Computed values

Formula; Space group; Case; Functional; Remark; Defect formation energy [eV]
La-Co-Al compound LaCoAl4; Pmma; neutral Al_Co center, 24 atoms per supercell, pure elements as reference; RPBE; doubtful: it includes the strain energy of another functional's geometry; 2.82
cotunnite-type strontium hydride; -; neutral Li_i center, H-rich limit, 24-atom supercell; PBEsol; doubtful: it includes the strain energy of another functional's geometry; 1.48
Ge2N4Si; Pm; neutral Va_Ge center (site 4 of 4), 28 atoms per supercell, pure elements as reference; PBEsol; -; 9.27
hafnium zirconium titanium nitride (HfZrTiN3); I4mm; neutral Va_N center (next to 4 Hf, 1 Ti and 1 Zr), 30 atoms per supercell, pure elements as reference; PBE; -; 3.32
ordered In0.5Al1.5O3; R3; neutral Va_Al center (site 3 of 3), 40 atoms per supercell, pure elements as reference; PBEsol; -; 12.02
ordered AlIn0.5Ga0.5O3; R3; neutral Al_Ga center, 40 atoms per supercell, pure elements as reference; r2SCAN; -; -2.93
magnesium zinc oxide (Mg2Zn5O7); R3m; neutral Va_Zn center (site 3 of 5), 42 atoms per supercell, pure elements as reference; PBE; -; 5.33
magnesium zirconium oxide (Mg2Zr3O8); P6_3mc; neutral Mg_Zr center, 26 atoms per supercell, pure elements as reference; PBE; -; 6.80